Simulation summary

Task: estimate the r2SCAN+rVV10 result for the band of the Si-O stretch of OH bonded to Si (mixed with the antisymmetric Si-O stretch of OH bonded to Si; bend of OH bonded to Si; the higher in wavenumber of 2 such; one mode per cell) on amorphous SiO2 surface with 4.1 OH groups per nm² (slab model with a cell area of 1.5 nm²) (remark: such values missed their lab check in r2SCAN+rVV10; one small patch, and a learned potential made the glass).
Answer: harmonic frequency ω 1063 1/cm and harmonic frequency with H replaced by D 1029 1/cm